DFT results

Compound	Symmetry	System	Theory	Remark	Result
Cd2Hg8SeS3Te6	Pm	-	DFT (r2SCAN)	-	volume 32.0 Å³/atom
CdSn4Te5	I4/m	-	MS1	doubtful: it includes the strain energy of another functional's geometry	energy of formation -0.25 eV/atom
ScBiSb2Se6	Cm	-	DFT (LDA)	without LO-TO splitting	top optical phonon 244 cm-1
Zr3Ga3Al	-	(100) film, about 10 Å thick (on the ordered crystal's own axes), with In for the outermost Al	hybrid DFT (HSE06)	-	calculated band gap 0.00 eV
SrPd2InSn	-	(100) slab, about 9 Å thick (on the ordered crystal's own axes), with Si for the outermost Sn	DFT (PBEsol)	-	density of states within about 0.2 eV of the Fermi level 0.584 states/eV per atom
half-Heusler NaCdAs(110)	-	13.8 Å film	HISS	doubtful: it includes the strain energy of another functional's geometry	surface energy 0.39 J/m2
Heusler Co2FeSi	-	W(Fe) center, 1 in 8	DFT (PBEsol)	-	substitution energy 1.54 eV
HgGeSe(11-20)	P3m1	5.9 Å film	DFT (PBEsol)	-	electron affinity 3.90 eV
Sr3Mg2Zn7(100)	C2/m	14.0 Å film	DFT (r2SCAN)	-	density of states within about 0.2 eV of the Fermi level 0.552 states/eV per atom
CsAuSe2S(001)	C2/c	7.0 Å film	r2SCAN+D3(BJ)+SOC	-	ionization energy 5.00 eV
Zn4P6N12Se	I-43m	neutral Se(P) center, 46-atom cell	DFT (LDA)	-	net spin moment of the cell 1 μB; largest spin moment on one atom 0.199 μB
Mg4LaCu	P-62m	-	DFT (r2SCAN)	-	density of states within about 0.4 eV of the Fermi level 0.604 states/eV per atom